Q: What does HSE06 on r2SCAN+rVV10 geometries give for a freestanding (001)-oriented tetragonal Hf0.5Zr0.5O2 (P42/nmc) thin film with a thickness of 4 cation layers (2 O replaced (2 F for each) per 26 Å² surface cell per side, layer-by-layer Hf/Zr ordering, indices of the 3.6 × 3.6 × 5.2 Å bulk cell) (remark: not checked against measurements; the film left that phase as it relaxed, and what it became depends on the search)?
A: The surface excess energy per unit area, averaged over the top and bottom surfaces and referenced to the crystal and free HF and H2O at 0 K is -1.253 J/m2, the E − E_ref (ref.: bulk monoclinic P21/c with isolated HF and H2O at 0 K) is -376.9 meV per cation, the substitution energy per O replaced with 2 F, relative to the clean slab, with HF as reactant and H2O as by-product (negative if exothermic) is -2.028 eV and the absolute vacuum-level difference between the two surfaces is 0.00 eV.

Q: What does r2SCAN on r2SCAN+rVV10 geometries give for a free-standing (100) slab of polar orthorhombic (Pca21) ZrO2 with 8 cation layers (polar direction c, at the film's own equilibrium in-plane lattice, areas of the bulk-truncated cell, no surface passivation) (remark: not checked against measurements; the film left that phase as it relaxed, and what it became depends on the search)?
A: The surface excess energy per unit area relative to the parent crystal, averaged over both sides is 1.184 J/m2, the relative energy with the bulk monoclinic (P21/c) phase set to zero is 287.8 meV per cation and the absolute vacuum-level difference between the two surfaces is 0.00 eV.

Task: estimate the r2SCAN on r2SCAN+rVV10 geometries result for a free-standing (001) slab of polar orthorhombic (Pca21) HfO2 with 4 cation layers (polar axis [001], (1×2) surface cell of 52 Å², 1 O²⁻ per cell transferred from the P− to the P+ surface, signs refer to the as-cut polarization) (remark: not checked against measurements; the film left that phase as it relaxed, and what it became depends on the search).
Answer: surface excess energy per unit area relative to the parent crystal, averaged over both sides 1.724 J/m2, relative energy with the bulk monoclinic (P21/c) phase set to zero 766.7 meV per cation and vacuum level on the side the polarization points toward minus that on the opposite side 0.29 eV